Calculated properties

* a-SiO2 surface terminated by 4.1 Si-CH3 nm⁻², (cyclopentadienyl)tris(dimethylamido)hafnium adsorbed, 1.45 nm² cell, gas at 10 Pa: transition-state theory on HSE06-D3(BJ)//r²SCAN+rVV10 (remark: not checked against measurements; one patch of a glass that a learned potential made; the slab may have a lower form) log10 of the equilibrium fractional coverage by the intact molecule, ignoring reactions (250 °C) -7.1